1. yttrium orthotantalate in P2_1/c, monoclinic: PBE a 7.610 Å, b-axis lattice constant 5.348 Å, unit-cell edge length c 7.601 Å, density 7.249 g cm⁻³, mean nearest-neighbour distance 2.011 Å, conventional-cell β 98.59 deg [observed: YTaO4 (phase not stated): density 7.5 g/cm³ (Nb-activated phosphor)]
2. B2 ruthenium monoaluminide: r²SCAN+rVV10 density of states within about 0.4 eV of the Fermi energy 0.705 states/eV per atom
3. 3C-SiC in F-43m, neutral Si vacancy, 32-atom cell: PBEsol total spin moment ms of the cell 2 μB, max. atomic spin moment ms 0.212 μB
4. zircon-type thorium orthosilicate(100) surface, 10.7 Å thick film: r2SCAN ionisation energy 7.1 eV
5. PdAgCuIn in P3m1: PBE K0 97 GPa
6. IrNi2Au(110) surface in Pmmm, orthorhombic, 6.5 Å thick film: PBEsol total magnetic moment per atom 0.4 μB per atom
7. ordered SnS0.5Se1.5 in P3m1, trigonal, S_Se^× (site 1 of 3), pure-element reservoirs, 24-atom supercell: LDA (remark: doubtful: it includes the strain energy of another functional's geometry) formation energy E_f -0.2 eV
8. perovskite strontium tin oxide(100) surface in Pnma, orthorhombic, 5.8 Å thick film: MACE-MPA-0+D3(BJ) (machine-learned potential) surface energy 1.3 J/m^2